DFT results

We ran LDA on h-BN (#194) ([0001] axis strained by +1.5%, remaining dimensions unchanged) (remark: doubtful) and found that its directional harmonic mean hole mass ⟨1/m_h*⟩⁻¹ is 1.099 m_0.
When monoclinic Cd6S2SeTe3 (#8) (+2% (001) biaxial strain) is calculated with LDA, the directional harmonic mean hole mass ⟨1/m_h*⟩⁻¹ is 0.167 m_0, the ΔE vs. the undeformed cell is 4.232 meV atom⁻¹ and the average in-plane stress (tensile positive) is 1.233 GPa.
We ran PW91 on InAl2PAs2 (I-4m2) (at 2 GPa) and found that its directional harmonic mean hole mass ⟨1/m_h*⟩⁻¹ is 0.204 m_0.
We ran rVV10 on GeBiSbTe4 (R-3m) (+2% uniaxial strain along [1-100]) and found that its directional harmonic mean hole mass ⟨1/m_h*⟩⁻¹ is 0.080 m_0, its ΔE vs. the undeformed cell is 2.521 meV atom⁻¹ and its uniaxial stress (tension positive) is 1.131 GPa.
We ran PBEsol on tetragonal BaSrZrTiO6 (#129) (remark: doubtful) and found that its directional harmonic mean hole mass ⟨1/m_h*⟩⁻¹ is 1.212 m_0.
We ran r2SCAN+D3(BJ) on LiLa4AuO8 (Cmmm) and found that its directional harmonic mean hole mass ⟨1/m_h*⟩⁻¹ is 4.514 m_0.
We ran PBEsol on monoclinic CdMg2ZnS3Se (#8) (+1.2% (001) biaxial strain) and found that its directional harmonic mean hole mass ⟨1/m_h*⟩⁻¹ is 0.469 m_0, its ΔE vs. the undeformed cell is 1.032 meV atom⁻¹ and its average in-plane stress (tensile positive) is 0.647 GPa.
We ran LDA on orthorhombic NaLi3H4 (#47) (-1.5% (100) biaxial strain) and found that its directional harmonic mean hole mass ⟨1/m_h*⟩⁻¹ is 0.605 m_0.
We ran r2SCAN on BiCuSeO (P4/nmm) (-3% biaxial strain in the (110) plane, other dimensions held) and found that its directional harmonic mean hole mass ⟨1/m_h*⟩⁻¹ is 0.431 m_0. In experiments on BiCuSeO (P4/nmm), the hole mass is 0.8 m_e (polycrystal, 298 K, density-of-states, undoped, single parabolic band analysis with acoustic phonon scattering, Seebeck and carrier concentration).
We ran LDA on monoclinic MgHgSe2 (#6) (+0.5% (001) biaxial strain) and found that its directional harmonic mean hole mass ⟨1/m_h*⟩⁻¹ is 0.468 m_0.
When In2GaAl2P5 (Cm) is calculated with SCAN, the directional harmonic mean hole mass ⟨1/m_h*⟩⁻¹ is 0.278 m_0.
When trigonal InGaAlP3 (#156) is calculated with revPBE, the directional harmonic mean hole mass ⟨1/m_h*⟩⁻¹ is 0.271 m_0.
When tetragonal LaBiAl2O6 (#125) is calculated with vdW-DF-cx, the directional harmonic mean hole mass ⟨1/m_h*⟩⁻¹ is 1.047 m_0 and the ΔE vs. I-42m order is 3.536 meV atom⁻¹.
We ran PBEsol on monoclinic Cu4ClI3 (#8) (shear strain of +5.4% between the [001] and [010] directions) and found that its directional harmonic mean hole mass ⟨1/m_h*⟩⁻¹ is 0.505 m_0, its ΔE vs. the undeformed cell is 3.207 meV atom⁻¹ and its stress in shear is 0.781 GPa.
We ran PBEsol on monoclinic Al2NP (#8) and found that its directional harmonic mean hole mass ⟨1/m_h*⟩⁻¹ is 0.440 m_0, its isotropic shear modulus μ (Hill approximation) is 57.86 GPa and its aggregate Young's modulus Y (VRH) is 149.0 GPa.
When monoclinic Ca2WMoO8 (#5) ([010] axis strained by -3.6%, remaining dimensions unchanged) is calculated with optB88-vdW, the directional harmonic mean hole mass ⟨1/m_h*⟩⁻¹ is 3.211 m_0.
We ran LDA on 21R-SiC (+0.5% (11-20) biaxial strain) and found that its directional harmonic mean hole mass ⟨1/m_h*⟩⁻¹ is 0.630 m_0, its ΔE vs. the undeformed cell is 0.873 meV atom⁻¹ and its average in-plane stress (tensile positive) is 2.781 GPa. Measurements on SiC (6H, P63mc) find a hole mass of 1 m_e (p-type, Hall measurements).
When rhombohedral Li2BiNbO6 (#148) is calculated with PBE+U, the directional harmonic mean hole mass ⟨1/m_h*⟩⁻¹ is 2.010 m_0.
When K4ClBr3 (Cmmm) is calculated with PBE (remark: doubtful), the directional harmonic mean hole mass ⟨1/m_h*⟩⁻¹ is 1.221 m_0.
We ran SCAN on rhombohedral KNaNb2O6 (#146) (remark: doubtful) and found that its directional harmonic mean hole mass ⟨1/m_h*⟩⁻¹ is 1.881 m_0.
When monoclinic BeZnSTe (#8) (-0.8% (001) biaxial strain) is calculated with r2SCAN (remark: doubtful), the directional harmonic mean hole mass ⟨1/m_h*⟩⁻¹ is 0.338 m_0.
When monoclinic Zr2HfGeO8 (#8) (at the lattice parameters of Zr2TiGeO8) is calculated with PBEsol (remark: doubtful), the directional harmonic mean hole mass ⟨1/m_h*⟩⁻¹ is 4.906 m_0.
When monoclinic Cd3MgSn2O8 (#6) (-2% (100) biaxial strain) is calculated with PBEsol (remark: doubtful), the directional harmonic mean hole mass ⟨1/m_h*⟩⁻¹ is 2.575 m_0 and the ΔE vs. the undeformed cell is 7.944 meV atom⁻¹.
We ran PBEsol on Cd2Zn6S7Se (Cm) and found that its directional harmonic mean hole mass ⟨1/m_h*⟩⁻¹ is 0.432 m_0.
We ran r2SCAN+rVV10 on trigonal In2Ga3AlN6 (#156) and found that its directional harmonic mean hole mass ⟨1/m_h*⟩⁻¹ is 0.547 m_0.
When cubic Tl3TaSe4 (#217) (at the lattice parameters of Tl3VSe4) is calculated with PBE, the directional harmonic mean hole mass ⟨1/m_h*⟩⁻¹ is 0.740 m_0.
When hexagonal HfSiC2 (#186) is calculated with optB86b-vdW, the directional harmonic mean hole mass ⟨1/m_h*⟩⁻¹ is 1.295 m_0.
When cubic SrCaHfZrO6 (#216) (at 3 gigapascals) is calculated with r2SCAN (remark: doubtful), the directional harmonic mean hole mass ⟨1/m_h*⟩⁻¹ is 1.254 m_0.
We ran PBEsol on orthorhombic In5Ga3N8 (#35) (remark: doubtful: the gap is so narrow that the bands may be inverted) and found that its directional harmonic mean hole mass ⟨1/m_h*⟩⁻¹ is 0.082 m_0.
When Bi2FeAlO6 (R3) (+3% biaxial strain in the (0001) plane) is calculated with vdW-DF-cx (remark: not the ground state; doubtful), the directional harmonic mean hole mass ⟨1/m_h*⟩⁻¹ is 4.393 m_0.
When SrLaGaO4 (I4mm) is calculated with WC, the directional harmonic mean hole mass ⟨1/m_h*⟩⁻¹ is 2.232 m_0.
We ran LDA on hexagonal Ge3Hf3N8 (#174) and found that its directional harmonic mean hole mass ⟨1/m_h*⟩⁻¹ is 1.236 m_0.